CaLu2Ru in P4/mmm | optB88-vdW | density of states within about 0.2 eV of the Fermi level: 0.652 states/eV per atom
Fe2CoGe in F-43m | BEEF-vdW | density of states within about 0.2 eV of the Fermi level: 0.577 states/eV per atom | mean Fermi velocity: 3.441 10⁵ m/s | spin polarisation near the Fermi level: 1.12 % | shear modulus (Hill average): 78.24 GPa | Young's modulus (Hill average): 205.7 GPa | elastic constant C11: 237.4 GPa
LaPt5P in P4/mmm | r2SCAN meta-GGA | density of states within about 0.2 eV of the Fermi level: 0.360 states/eV per atom
Sc3Se2S in Immm, +2% [001] uniaxial strain, lateral dimensions fixed | BLYP | density of states within about 0.2 eV of the Fermi level: 0.574 states/eV per atom
V2AlC MAX phase | r2SCAN meta-GGA | density of states within about 0.2 eV of the Fermi level: 0.544 states/eV per atom
Ca3Al4Zn2 in P-62m, at the lattice parameters of Ca3Al4Sn2 | DFT (PBEsol) (remark: doubtful) | density of states within about 0.2 eV of the Fermi level: 0.476 states/eV per atom
Y2LaSi6 in P6/mmm | r2SCAN meta-GGA (remark: doubtful) | density of states within about 0.2 eV of the Fermi level: 0.496 states/eV per atom
MnCo2AuN in P4/mmm, at the lattice parameters of MnCo2CuN | HSE06 hybrid DFT | density of states within about 0.2 eV of the Fermi level: 0.172 states/eV per atom | spin polarisation near the Fermi level: -35.08 % | largest spin moment on one atom: 3.578 μB
CaCu2C2 in Fddd | DFT (PBEsol) | density of states within about 0.2 eV of the Fermi level: 0.504 states/eV per atom
ScTiRe4 in F-43m, at the lattice parameters of ScTiMn4 | optB88-vdW | density of states within about 0.2 eV of the Fermi level: 0.817 states/eV per atom
MoRu2 in C2/c, at the lattice parameters of MoNi2 | HSE06 hybrid DFT | density of states within about 0.2 eV of the Fermi level: 0.559 states/eV per atom
VSi4C5 in P3m1 | r2SCAN meta-GGA | density of states within about 0.2 eV of the Fermi level: 0.116 states/eV per atom | spin polarisation near the Fermi level: 63.80 % | largest spin moment on one atom: 0.768 μB